Computed values

Ba2SeH2 [P-3m1], (10-11) surface, 13.9 Å film | DFT-LDA | ionization potential (IP): 3.22 eV
In$_{3}$CuPd$_{12}$ [P4/mmm], Sn$_{In}$ (site 1 of 2), on 1 of 6 sublattice sites | r2SCAN-L (remark: doubtful: it includes the strain energy of another functional's geometry) | substitution energy: -0.08 eV
BiTe$_{2}$ [C2/m], S$_{Te}$ (site 3 of 4), on 1 of 24 sublattice sites | rVV10 | calculated width of the largest electronic gap close to E$_{F}$: 0.285 eV | calculated occupied-unoccupied gap: 0.285 eV
In4GaAsSb4 [I-4m2], (100) surface, 4.5 Å film | DFT (PBEsol) | ionization potential (IP): 4.77 eV
CuAsSe2 [Pnma], sheet, 1 layer | r2SCAN+D3(BJ) | heat of formation: -0.02 eV per atom
chromium phosphide (CrP), (100)-cut slab, approximately 9 Å thick, with V on the outermost Cr sites | HSE06 hybrid DFT | average DOS within approximately ±0.2 eV of the Fermi level: 0.184 states/eV per atom | electron spin polarization in an energy window around E$_{F}$: -51.30 % | highest spin moment of any atom: 2.143 μ_B
ZrCoGe [Pnma] | PET-OMat-S (machine-learned potential) | heat of formation: -0.72 eV per atom
TaCrGe, (10-10) film, about 12 Å thick (on the ordered crystal's own axes) | DFT (PBEsol) | a-axis lattice constant: 3.301 Å | length of lattice vector b: 6.694 Å | average nearest-neighbor distance: 2.491 Å | distance between the outermost atomic planes: 10.17 Å
L12 Ru$_{3}$Nb, Lu$_{Nb}$, on 1 of 8 sublattice sites | AM05 (remark: doubtful: it includes the strain energy of another functional's geometry) | substitution energy: 1.02 eV
GaInAg$_{2}$Te$_{4}$(100) surface [I-42m], 15.7 Å slab | r2SCAN+D3(BJ)-ATM (remark: doubtful: it includes the strain energy of another functional's geometry) | surface energy: 0.59 J m⁻²
rubidium hydrosulfide (RbHS) [Cmcm], (100) facet, 7.3 Å slab | DFT (PBEsol) | calculated E$_{g}$ (direct): 2.835 eV
Ni$_{4}$Mg$_{2}$C(001) surface [I4$_{1}$/amd], 16.8 Å slab | MACE-MPA-0 (machine-learned potential) | surface energy: 1.50 J m⁻²